First-principles data

formula  symmetry  functional  result
(101)-oriented BaEr2Se4 surface  No. 62  r²SCAN+rVV10  E_surf 0.8 J m-2
(111)-oriented Cu3Au-type CdPt3 surface  -  r2SCAN  E_vac − EF 5.0 eV